First-principles data

crystal & symmetry & case & method & remark & result \\
\hline
4H-SiC & - & pair made of substitutional germanium on the silicon site and substitutional beryllium on the silicon site, 4H polytype, charge -1, spin 1/2, on the hexagonal site of Si and the hexagonal site of Si, about C1 symmetry, nucleus: Be with 3 C at 1.83 to 1.84 Å, part of the defect, 2.23 Å from the atom with the most spin & r2SCAN on HSE06 geometries & - & A_iso(⁹Be) 3.70 MHz; axial component b of the beryllium-9 hyperfine tensor (A∥ = A_iso + 2b) -1.35 MHz; e²qQ/h (⁹Be) 1.53 MHz; ∫(ρ↑ − ρ↓) dV over the atom's Voronoi cell 0.047 electrons \\
rutile TiO2 & P42/mnm & Al on Ti's site next to interstitial H, charge +1, spin 1/2, about C1 symmetry, nucleus: O with 3 Ti at 1.95 to 2.00 Å, 2.77 Å from the atom with the most spin & DFT-HSE06 & - & smallest-magnitude principal value of the ¹⁷O hyperfine tensor -1.27 MHz; ¹⁷O A-tensor eigenvalue of intermediate magnitude -1.52 MHz; largest-magnitude principal value of the ¹⁷O hyperfine tensor -13.8 MHz; core correction A1c to the ¹⁷O Fermi-contact hyperfine coupling 3.32 MHz \\
amorphous SiO2 with 4.1 OH per nm² & - & band of the C-C stretch of CH bonded to two C and Ru (mixed with the bend of CH bonded to two C and Ru; 3 modes per cell) at the reacting site before the step O-H* + O-Ru(EtCp)* → (O)2Ru* + EtCpH (earlier: Ru(EtCp)(dmpd) binds at O-H and loses dmpd as Hdmpd; dmpd = 2,4-dimethylpentadienyl), 1.5 nm² cell & rev-vdW-DF2 & such values missed their lab check in r2SCAN+rVV10; one small patch, and a learned potential made the glass & intensity-weighted band center in the harmonic approximation 1362 cm⁻¹ \\
gaseous c-C4F8O & - & name: octafluorotetrahydrofuran & G0W0@ωB97X-D3(BJ)//ωB97X-D3(BJ) & not checked against measurements & binding energy of occupied level 10, counted from the highest, with levels of like energy grouped 20.1 eV; binding energy of occupied level 11, counted from the highest, with levels of like energy grouped 20.7 eV; binding energy of occupied level 12, counted from the highest, with levels of like energy grouped 21.3 eV; binding energy of occupied level 13, counted from the highest, with levels of like energy grouped 21.8 eV; binding energy of occupied level 14, counted from the highest, with levels of like energy grouped 23.5 eV; binding energy of occupied level 15, counted from the highest, with levels of like energy grouped 26.1 eV \\
neutral aqueous hydrolysis of MoO2(OH)–OMoO2OH (a cluster mimicking MoO3) at the Mo–O bond & - & hydrolysis in pure water, 3 additional explicit water molecules & LC-ωPBE-D3(BJ)/SMD//B3LYP-D4 & this method missed its lab check; the change with temperature is unreliable; the metal has fewer neighbors than in many solids, so may react far more easily than its film; the metal may hold too few waters; ωB97M-V's barriers on metals are below measured ones; forms with a further bridge, which can be much lower, were left out & base-10 logarithm of the per-bond Eyring rate (s⁻¹) in neat water at 80 °C 8.1; base-10 logarithm of the per-bond Eyring rate (s⁻¹) in neat water at 160 °C 7.1 \\
amorphous Ga-Zn oxide (Ga:Zn = 5:1) & - & O atom (neighbours Ga at 1.77 Å (which has 4 O), Ga at 1.78 Å (4 O); 2.84 Å from the defect) at an O vacancy (charge +2; the missing O was bonded to 3 Ga; nearest metals Ga at 2.2 Å, Ga at 2.4 Å, Ga at 2.5 Å, Ga at 2.5 Å and Ga at 2.8 Å) & r2SCAN ΔSCF & not checked against measurements; a learned potential made the glass; includes a lasting rearrangement of the glass; without the cell's charged background, about 0.2 eV higher per unit of positive charge & O 1s XPS binding energy shift vs. the mean over O atoms in the defect-free film -0.61 eV \\
monoclinic HfO2 & P21/c & Sn on Hf's site next to Ta on Hf's site, net spin 0 μB at charge -1 and 1 μB at charge -2, in a metastable form at charge -1 & DFT-HSE06 & such energies were too low in their lab check & vertical excitation energy from the defect level to the CBM, initial charge state -2 1.64 eV \\
B interstitial at the (112)[1-10] symmetric tilt GB in C11b MoSi2 & - & most stable interstitial segregation site, A = 0.82 nm² per solute atom & DFT-r2SCAN & not checked against measurements & energy of the segregated solute minus that of the solute at an interstitial site in bulk MoSi2 -1.34 eV \\
hydroxylated α-Al2O3 (0001) with a bridging OH density of 15.3 nm⁻² & - & reaction O-H* + O-Ga(OH)2* → (O)2Ga(OH)* + H2O (condensation; following O-H* + GaMe3 → O-GaMe2* + CH4 and then O-GaMe2* + H2O → O-GaMe(OH)* + CH4 and then O-GaMe(OH)* + H2O → O-Ga(OH)2* + CH4; the grafted Ga is bonded to one O and one OH of the surface), calculated in a cell of 1.37 square nanometers & rev-vdW-DF2//r2SCAN+rVV10 & not checked against measurements & ΔE_rxn (to separated products) 1.12 eV; energy of reaction to the separated products at the best site found 0.36 eV; surface reaction energy before desorption of the gaseous product 0.32 eV; gaseous product desorption energy 0.80 eV \\
reactant-complex minimum on the gas-phase potential energy surface for the silylation CuI + SiH2Cl2 → Cu(SiHCl2) + HI & - & multiplicity: singlet & PW6B95-D3(BJ)//ωB97X-D3(BJ) & not checked against measurements & H − H(separated reactants) at 298 K -73.2 kJ/mol \\
zinc-blende GaAs & - & pair made of an arsenic monovacancy and substitutional carbon on the arsenic site, total magnetic moment 1 μB for q = +1 and 0 μB for q = 0 & DD-r2SCAN & one charge is never the lowest (negative U) & mass-weighted displacement ΔQ between charge states +1 and 0 9.22 amu^½ Å; largest shift in atomic position between the relaxed +1 and 0 charge states 0.81 Å \\
AlN(0001), with three F for every four top Al atoms & - & surface Al atom (bonded to F and 3 N; 1.7 Å below the adsorbate-free surface's top heavy atom; one of 3 alike) beside intact adsorbed AlMe3, coverage 1.00 per nm² & r2SCAN ΔSCF on r2SCAN+rVV10 geometries & its lab check passed, but had no case like this; the slab has an unscreened polarization field; the slab's own field lowers the top's lines by roughly 0.55 eV against the substrate's; a bond of the surface opens & EB(Al 2p3/2) − EB(substrate Al 2p3/2) -0.31 eV; initial-state component of the Al 2p3/2 binding energy shift with respect to the substrate line -0.71 eV \\
ZnEt2 adsorbed on bare diamond(100), with symmetric dimers (2×1) & - & non-dissociative adsorption, θ = 0.99 nm⁻² & r2SCAN+rVV10 & a lower magnetic state wasn't used; at best metastable, as a reacted form is lower in r2SCAN+rVV10 & min. d(Zn–C), adsorbate Zn to surface C 2.01 Å; largest Zn-C bond length change, adsorbed minus free molecule 0.068 Å; largest change in d(C–C) from the free to the adsorbed molecule -0.020 Å \\
amorphous oxide with a metal composition of In:Ga:Zn = 3:2:1 & - & O atom (bonded to 3 In at 2.07 to 2.18 Å), quenched structure 6, no defects & DFT-r2SCAN & such values missed their lab check; a learned potential made the glass & ¹⁷O quadrupole coupling C_Q (eQV_zz/h) 5.20 MHz; electric field gradient asymmetry parameter 0.53 \\
Ru(10-10) at a terrace loading of 1.1 F/nm² & - & etch step *RuO3 + *F → RuO3F(g) (the Ru is an adatom, and takes F from the terrace), simulation cell with a 0.92 nm² cross-section parallel to the surface & rev-vdW-DF2//r2SCAN+rVV10 & not checked against measurements; its electronic state is in doubt; r2SCAN+rVV10's magnetism here may be an artefact; the initial surface has a lower form & reaction energy excluding product desorption 0.00 eV \\
Ni & No. 225 & tensile axis ∥ [111], all other σij = 0 & DFT-PBEsol & past the first instability in PBEsol & true stress σ at a tensile strain of 15% 34.3 GPa; true stress σ at a tensile strain of 17.5% 36.4 GPa; true stress σ at a tensile strain of 20% 37.8 GPa; true stress σ at a tensile strain of 22.5% 38.7 GPa; true stress σ at a tensile strain of 25% 38.9 GPa; true stress σ at a tensile strain of 27.5% 38.6 GPa \\
stibnite Sb2S3 & - & substitutional iridium on the antimony site, Wyckoff 4c, CN = 5 (S), d_avg = 2.70 Å & DD-RSH-CAM & this charge state isn't settled & d_min(Ir–S), q = +1 2.32 Å; off-center displacement of Ir (charge state +1) 0.42 Å; d_min(Ir–S), q = 0 2.30 Å; off-center displacement of Ir (charge state 0) 0.36 Å; d_min(Ir–S), q = -2 2.32 Å; off-center displacement of Ir (charge state -2) 0.38 Å \\
zinc-blende SiGe & F-43m & Pd on Si's site, an ordered alloy, charge -1, spin 1/2, about C1 symmetry, nucleus: Ge with 4 Si at 2.40 Å, 5.96 Å from the atom with the most spin & DFT-HSE06 & not the lowest state that a search found; the ground state is unsure; sensitive to the k-mesh & ∫(ρ↑ − ρ↓) dV over the atom's Voronoi cell 0.028 electrons; net s-electron spin within the atom's projector augmented-wave sphere 0.004 electrons; l = 1 component of the spin population in the atom's PAW sphere 0.013 electrons; Nd↑ − Nd↓ in the atom's PAW sphere 0.001 electrons \\
P-3m1 hexagonal La2O3 (01-11) film, free-standing, 6 cation layers & - & 1 units of 2 N in place of 3 O on every face per 55 Å² cell, 2×1, Miller indices referred to a 3.9 × 3.9 × 6.1 Å cell & r2SCAN+rVV10 & not checked against measurements & surface stress f along the 7.86 Å cell axis (f > 0 for tension) 2.05 N/m; in-plane surface stress normal to the 7.86 Å lattice vector (positive = tensile) -0.31 N/m; shear surface stress along the 7.86 Å cell edge (absolute value) 0.14 N/m \\
sublimation 1/2 Pb2(hmds)2(OiPr)2(s) → PbC9H25NOSi2(g) & - & molecular solid, space group: P-1, formula units per primitive cell: 1 & rev-vdW-DF2 & this method missed its lab check on differences between like compounds & zero-point energy contribution to the sublimation enthalpy -2.4 kJ/mol \\
aqueous reaction Si(NH2)2(OH)-NH2 + H2PO4⁻ (Si–N scission, SiN_x cluster model) & - & explicit solvation by 3 further H2O, 1 mol dm⁻³ etchant, associative mechanism as an alternative to the lowest route found & PBE0-D3(BJ)/SMD//B3LYP-D4 & this method missed its lab check; ωB97M-V's Si-N barriers are far below those from measured etch rates & Δ‡G at 25 °C (greatest increase from the reactants or any preceding local minimum) 36.3 kJ/mol \\
Ge(100)-(2×1), with one H on each dimer atom, after replacing 6.3 H per nm² by F & - & 1.28 nm² cell & HSE06//r2SCAN+rVV10 & r2SCAN+rVV10 missed its lab check on level shifts & ΔE_vac vs. the unmodified surface (referenced to the potential deep in the slab) 2.55 eV \\
Al2SbAs & No. 115 & interstitial copper atom, atomically ordered alloy & DFT-HSE06 & a lower state may be missing; this method missed its lab check & most positive thermodynamically stable charge state 1 e; lowest stable charge state 0.00 e \\
SiH3CH3 adsorbed on Si-terminated NbSi2(10-12) with 13.7 × 10¹⁴ atoms/cm² of predeposited Si & - & 1.53 nm² of surface per periodic cell & rev-vdW-DF2 & the layer has a lower arrangement that the search missed & C-H bond length of the adsorbed species 1.10 Å; C-Si bond length of the adsorbed species 1.88 Å; r_max(Si–H), adsorbate-internal bonds 1.50 Å \\
MgZn3Se4 & No. 215 & substitutional tungsten on the zinc site, atomically ordered alloy & DFT-r2SCAN & this charge state isn't settled & net atomic charge of W from Bader analysis, defect charge state +2 1.38 e; net atomic charge of W from Bader analysis, defect charge state +1 1.19 e; net atomic charge of W from Bader analysis, defect charge state 0 0.95 e; net atomic charge of W from Bader analysis, defect charge state -1 0.57 e \\
diamond cubic Si & Fd-3m & S on Si's site next to interstitial C, charge +1, Cs symmetry, local vibrational mode: the highest of 2 & DFT-r2SCAN & - & proportion of the vibrational mode's kinetic energy localised on the carbon of the defect 0.81; proportion of the vibrational mode's kinetic energy localised on the sulfur of the defect 0.10; fractional contribution to the mode kinetic energy from a Si neighbour 1.88 Å away from the C of the defect 0.07; fractional contribution to the mode kinetic energy from a Si neighbour 1.89 Å away from the C of the defect 0.02; displacement angle θ relative to ⟨111⟩ (defect C) 4 degrees \\
(10-10) face of β-Si3N4, initially adsorbate-free, following HBr uptake of 4.5 molecules/nm² & - & simulation cell with a 1.32 nm² cross-section parallel to the surface & HSE06//r2SCAN+rVV10 & a rebuilt layer, which a real surface needn't reach & valence band maximum of the slab's upper half relative to vacuum -6.90 eV; vacuum-referenced CBM projected on the upper half of the slab -1.59 eV \\
shorted metal-ferroelectric-metal structure of Pca2_1 Hf0.5Zr0.5O2(001) with Ta-terminated TaN(111) as top and bottom electrodes & - & cation-ordered monodomain film of 8 cation layers, rocksalt TaN electrodes strained to the film lattice, sharp interfaces, P relative to cubic fluorite & spin-polarized r2SCAN+rVV10 on geometries relaxed without spin & the same calculation in r2SCAN+rVV10 missed its lab check; an electrode reconstructed; includes any change in the interface's bonding & change in the interfacial barrier EC − EF on ferroelectric switching (P away from minus toward the electrode) -0.81 eV \\
metal-insulator-metal stack (amorphous HfO2, TaN(001) electrodes, O excess of 4.8 atoms/nm²) & - & Ta atom (bonded to 2 O at 1.97 to 2.10 Å and 4 N at 2.00 to 2.16 Å; bonded to the added N; 0.6 Å outside the electrode's outer plane) at interstitial N (1.6 Å into the amorphous HfO2 from the electrode's outer plane) in a stack & r2SCAN ΔSCF & atoms' shifts narrowly missed their lab check; one small model of the interface; the stack has a lower, rebuilt form; includes a wider rearrangement of the stack & change in the same atom's Ta 4f binding energy on introducing the defect -0.49 eV \\
alpha-GaN & - & antisite nitrogen on the gallium sublattice, charge -2, spin 1, about C1 symmetry, nucleus: Ga with 4 N at 1.93 to 1.96 Å, 5.55 Å from the atom with the most spin & DFT-HSE06 & the state is in doubt; the ground state is unsure; the isotropic part lacks core polarization & ⁶⁹Ga isotropic hyperfine coupling 7.92 MHz; ⁶⁹Ga anisotropic hyperfine parameter b (A∥ = a + 2b) 0.56 MHz \\
amorphous oxide with a metal composition of In:Ga:Zn = 2:1:1 & - & In atom (with a share of the trapped electrons; neighbours O at 2.12, 2.15, 2.18 and 2.29 Å; nearest metal Ga at 2.66 Å; 1.68 Å from the defect) at an O vacancy with one H 3.4 Å away (charge -1; as H on metal; the missing O was bonded to 3 In and 1 Zn; the metals nearest to the vacant site are Ga at 1.6 Å, In at 1.7 Å, In at 2.4 Å, Zn at 3.0 Å and In at 3.6 Å) & r2SCAN ΔSCF & not checked against measurements; a learned potential made the glass; metals trap two of the electrons, and in HSE06 such forms are almost never as stable as charge +1; without the cell's charged background, about 0.2 eV higher per unit of positive charge & In 3d XPS binding energy shift vs. the mean over In atoms in the defect-free film -0.49 eV \\
sublimation Ho(O2CtBu)3(s) → Ho(O2CtBu)3(g) & - & chain structure, space group P63/m, an ordered model of a disordered crystal & rev-vdW-DF2 & this method missed its lab check on differences between like compounds; the volume may be wrong, to judge by measurements & zero-point energy contribution to the sublimation enthalpy -6.1 kJ/mol \\